Formula, Symmetry, Functional, Remark, Formation energy per atom [eV/atom]
rhombohedral MgPb₄S₂Se₃, No. 160, vdW-DF2, doubtful: it includes the strain energy of another functional's geometry, -0.79